formula	symmetry	theory	average volume of barium atoms by Bader partitioning [Å^3]	average volume of palladium atoms by Bader partitioning [Å^3]	average volume of zinc atoms by Bader partitioning [Å^3]
rhombohedral ZnPdBa2	R3m	r²SCAN+rVV10	46.9	31.2	23.3